Calculated properties

Within r2SCAN, LiSrBr3 (space group P63/mmc) is found to have a density of 3.44 g cm⁻³, an energy above the convex hull of competing phases of 65 meV per atom and a cohesive energy (E_coh) of 3.56 eV per atom.